PBEsol predicts that monoclinic SnPbGe10S2Se10 (space group Cm) (remark: doubtful: it relaxed to a cell whose proportions differ from the given one's by over 8%) has a mixing enthalpy with respect to Pm SnGe5SSe5 and Pm PbGe5SSe5 of 0.434 meV/atom.